Crystal, Space group, Case, lab value, Method, Computed VBM–CBM gap [eV]
ordered BaTe0.5Se0.5, No. 123, 1 + 1 superlattice, -, PBE, 1.69
ordered Ba0.5Sr0.5HfO3, No. 123, -, -, HSE06@PBE, 5.39
ordered Hf0.5Ti0.5O2, No. 113, 2 + 2 superlattice, "Hf0.5Ti0.5O2 (orthorhombic, Pbcn): optical gap 3.42 eV (film, as deposited, indirect allowed transition, XPS Hf:Ti 0.48:0.52, optical absorption)", WC, 2.36
MoS2, -, "sheet, two layers, turned 180°, S over S", -, rev-vdW-DF2, 1.51
Ni3SeS, No. 143, 3 + 3 superlattice, -, PBEsol, 0.00
ordered CsSnI0.5Br2Cl0.5, No. 123, 2 + 2 superlattice, -, PBE0@PBE, 1.77
AlNaS2, No. 156, -, -, GW (G₀W₀@PBE), 2.26
ordered In0.5Ga0.5S, -, "two-dimensional structure, two layers, turned 180°, S over a hollow", -, HSE06@PBE, 2.26
ordered In0.5Al0.25Ga0.25As0.25Sb0.75, No. 6, 2 + 2 superlattice, -, PBE, 0.00
Ge2SbBiSe5, -, "two-dimensional structure, two layers, turned 180°, Se over a deeper Se", -, HSE06, 0.71
otavite (CdCO3), -, -, -, r²SCAN+D4, 3.47
Sn2CuAu3Sb2, No. 3, 2 + 2 superlattice, -, PBE, 0.00